[r2SCAN+rVV10] HoTl (110) (Pm-3m)/BaTiO3 (100) (P4mm) junction (remark: this method failed a lab check: work of separation): work of separation per unit area = 2.83 J/m²
[r2SCAN+rVV10] CdS (110) (F-43m)/HfO2 (110) (Fm-3m) junction: work of separation per unit area = 0.79 J/m², minimum atom–atom distance between film and substrate = 2.23 angstrom, interface dipole = 1.26 eV
[r2SCAN+rVV10] MoSi2 (001) (I4/mmm)/In2Ge2O7 (010) (C2/m) junction (remark: this method failed a lab check: work of separation): work of separation per unit area = 2.15 J/m²
[r2SCAN+rVV10] Zn (0001) on a VN (001) substrate: interface separation energy = 1.04 J/m², metal–substrate work of adhesion Wa (not exceeding 2σ_metal) = 1.04 J/m², interfacial separation = 2.58 angstrom
[r2SCAN+rVV10] Ba2ZnAs2 (110) (Ibam)/Sr3Sn2O7 (100) (Cmcm) junction: work of separation per unit area = 0.50 J/m², minimum atom–atom distance between film and substrate = 2.65 angstrom, interface dipole = 0.61 eV
[r2SCAN+rVV10] KDyS2 (0001) (R-3m)/SrMg2N2 (0001) (P-3m1) junction: work of separation per unit area = 0.18 J/m², minimum atom–atom distance between film and substrate = 3.02 angstrom, interface dipole = -0.76 eV
[r2SCAN+rVV10] Ca2Si (001) (Pnma)/La2SiO5 (10-1) (P21/c) junction: work of separation per unit area = 1.10 J/m², minimum atom–atom distance between film and substrate = 2.27 angstrom, interface dipole = 0.12 eV
[r2SCAN+rVV10] Ta(110) on ZrO2(−111) (baddeleyite structure) (remark: this method failed a lab check: a work of adhesion's change between two substrates): interface separation energy = 2.12 J/m², metal–substrate work of adhesion Wa (not exceeding 2σ_metal) = 2.12 J/m², wetting angle θ = 105 °
[r2SCAN+rVV10] Hf (10-11) (P63/mmc)/Cu3NbSe4 (110) (P-43m) junction (remark: this method failed a lab check: work of separation): work of separation per unit area = 2.46 J/m²
[r2SCAN+rVV10] Pt (001) on a Zr-terminated CaZrO3 (010) substrate (remark: this method failed a lab check: a work of adhesion's change between two substrates): interface separation energy = 1.88 J/m², metal–substrate work of adhesion Wa (not exceeding 2σ_metal) = 1.88 J/m², wetting angle θ = 104 °
[r2SCAN+rVV10] I4/mmm TiGa3(001) on I4/mmm Pa(110): work of separation per unit area = 3.22 J/m², minimum atom–atom distance between film and substrate = 2.93 angstrom, ΔΦ (TiGa3 relative to Pa) = 0.58 eV
[r2SCAN+rVV10] MgF2 (110) (P42/mnm)/Ag2MoO4 (110) (Fd-3m) junction: work of separation per unit area = 0.56 J/m², minimum atom–atom distance between film and substrate = 2.01 angstrom, interface dipole = 0.21 eV
[r2SCAN+rVV10] Fd-3m C(100) on Pca21 HfO2(100): work of separation per unit area = 2.95 J/m², minimum atom–atom distance between film and substrate = 1.43 angstrom, interface dipole = 1.40 eV
[r2SCAN+rVV10] In (101) on a C-terminated W2C (110) substrate: interface separation energy = 1.86 J/m², metal–substrate work of adhesion Wa (not exceeding 2σ_metal) = 1.03 J/m², wetting angle θ = 0 °, interfacial separation = 2.19 angstrom
[r2SCAN+rVV10] PtP2 (110) (Pa-3)/ScPdSb (110) (F-43m) junction: work of separation per unit area = 2.03 J/m², minimum atom–atom distance between film and substrate = 2.27 angstrom, interface dipole = 0.99 eV
[r2SCAN+rVV10] Li3PO4 (100) (Pnma)/Ag2GeO3 (011) (P212121) junction: work of separation per unit area = 0.83 J/m², minimum atom–atom distance between film and substrate = 1.97 angstrom, interface dipole = -0.56 eV
[r2SCAN+rVV10] Os (10-10) (P63/mmc)/CdSe (10-10) (P63mc) junction (remark: this method failed a lab check: work of separation): work of separation per unit area = 1.87 J/m²
[r2SCAN+rVV10] ZnGeP2 (110) (I-42d)/ZnSiAs2 (110) (I-42d) junction: work of separation per unit interface area = 1.97 J/m², d_min across the interface = 2.26 angstrom, interface dipole = 0.12 eV
[r2SCAN+rVV10] R-3m Sb(0001) on Pnma Sn2S3(001) (remark: this method failed a lab check: work of separation): work of separation per unit area = 0.26 J/m²
[r2SCAN+rVV10] Pm-3m RbGeI3(100) on Pm-3m PbTiO3(100): work of separation per unit area = 0.52 J/m², minimum atom–atom distance between film and substrate = 1.95 angstrom, interface dipole = 1.91 eV
[r2SCAN+rVV10] C2/m As2Te3(001) on Pnma YF3(111): work of separation per unit area = 0.37 J/m², minimum atom–atom distance between film and substrate = 2.82 angstrom, interface dipole = -0.42 eV
[r2SCAN+rVV10] Cu3Au(111) on Ni2B(101) (CuAl2 structure): interface separation energy = 3.35 J/m², metal–substrate work of adhesion Wa (not exceeding 2σ_metal) = 3.26 J/m², wetting angle θ = 0 °, interfacial separation = 1.76 angstrom
[r2SCAN+rVV10] LiGa (111) (Fd-3m)/In (101) (I4/mmm) junction: work of separation per unit area = 1.13 J/m², minimum atom–atom distance between film and substrate = 2.76 angstrom, ΔΦ (LiGa relative to In) = -0.82 eV
[r2SCAN+rVV10] Bi (01-12) (R-3m)/Lu2O3 (100) (Ia-3) junction (remark: this method failed a lab check: work of separation): work of separation per unit area = 0.96 J/m²